Computed values

crystal  symmetry  case  theory  result
C2H6N4Se2  P21/c  +1% biaxial strain in the (001) plane  rVV10  harmonic mean of the directional hole effective masses 1.257 m₀; strain-induced change in total energy 0.205 meV atom⁻¹; average in-plane stress (tensile positive) 0.286 GPa
Cr2InC  R3m  -  GGA-PBEsol  frequency of the lowest Γ-point optical mode (negative values denote imaginary frequencies) 94.49 cm^-1
MgHg5S2Te4  P3m1  +1.2% biaxial strain in the (0001) plane  LDA  atomic volume 30.7 A^3/atom
KPH  P1  +3% uniaxial strain along [100]  GGA-PBEsol  calculated energy gap 1.88 eV